DFT results

| Formula | Case | Method | Remark | Result |
|---|---|---|---|---|
| a-In-Zn-O (cation ratio In:Zn = 1:2) | O atom (bonded to 2 In and 2 Zn; 2.39 Å from the defect) at interstitial H (charge -1; as H on metal; nearest metals Zn at 1.7 Å, Zn at 1.7 Å, Zn at 1.8 Å, Zn at 2.8 Å and In at 3.2 Å) | HSE06 on r2SCAN geometries | such values missed their lab check; a learned potential made the glass; it may ionize in a larger cell; usually not the lowest form at this charge | C_Q(¹⁷O) 2.26 MHz |
| InGaZnO4 (amorphous) | O atom (bonded to 2 In and 1 Ga; 3.77 Å from the defect) at an O vacancy holding one H (charge +1; as H on metal; the missing O was bonded to 1 In, 1 Ga and 1 Zn; nearest metals Ga at 2.0 Å, In at 2.3 Å, Zn at 2.5 Å, Ga at 2.8 Å and Ga at 3.2 Å) | r2SCAN | such values missed their lab check; a learned potential made the glass; the sign means little, as η is near 1 | C_Q(¹⁷O) -4.67 MHz; ηQ 0.92 |
| a-InGaZnO (In:Ga:Zn = 3:1:2) | O atom (bonded to 1 In, 1 Ga and 2 Zn; to 2 In and 2 Zn without the defect; 3.64 Å from the defect) at an O vacancy holding two H (charge 0; as two H on metals; the missing O was bonded to 2 In and 1 Ga; nearest metals In at 1.8 Å, Ga at 2.1 Å, In at 2.4 Å, Ga at 3.1 Å and Zn at 3.4 Å) | LAK on r2SCAN geometries | such values missed their lab check; a learned potential made the glass; includes a lasting rearrangement of the glass | C_Q(¹⁷O) 2.78 MHz |
| a-InGaZnO (In:Ga:Zn = 1:4:1) | O atom (bonded to 2 In, 1 Ga and 1 Zn at 2.03 to 2.21 Å), quenched structure 2, no defects | HSE06 on r2SCAN geometries | such values missed their lab check; a learned potential made the glass | C_Q(¹⁷O) -3.68 MHz |
| a-InGaZnO (In:Ga:Zn = 2:2:1) | O atom (bonded to 2 In and 1 Ga at 1.80 to 2.15 Å), quenched structure 6, no defects | LAK on r2SCAN geometries | such values missed their lab check; a learned potential made the glass | C_Q(¹⁷O) 4.84 MHz |
| a-InGaZnO (In:Ga:Zn = 3:1:1) | O atom (bonded to 3 In and 1 Ga; 3.32 Å from the defect) at an O vacancy (charge +2; the missing O was bonded to 3 In; nearest metals In at 2.6 Å, In at 2.6 Å, In at 2.7 Å, In at 3.1 Å and In at 3.5 Å) | HSE06 on r2SCAN geometries | such values missed their lab check; a learned potential made the glass | C_Q(¹⁷O) -1.86 MHz |
| a-In-Ga-O (cation ratio In:Ga = 1:5) | O atom (bonded to 1 In and 3 Ga; 2.79 Å from the defect) at an O vacancy (charge 0; the missing O was bonded to 2 In and 2 Ga; nearest metals In at 2.0 Å, In at 2.0 Å, Ga at 2.1 Å, Ga at 2.5 Å and Ga at 3.1 Å) | r2SCAN | such values missed their lab check; a learned potential made the glass; the sign means little, as η is near 1 | C_Q(¹⁷O) 2.33 MHz; ηQ 0.91 |
| a-In-Zn-O (cation ratio In:Zn = 1:5) | O atom (bonded to 1 In and 3 Zn; 2.91 Å from the defect) at interstitial H (charge -1; as H on metal; nearest metals Zn at 1.6 Å, Zn at 1.7 Å, Zn at 2.4 Å, Zn at 2.6 Å and Zn at 3.1 Å) | r2SCAN | such values missed their lab check; a learned potential made the glass; usually not the lowest form at this charge | C_Q(¹⁷O) -2.82 MHz; ηQ 0.45 |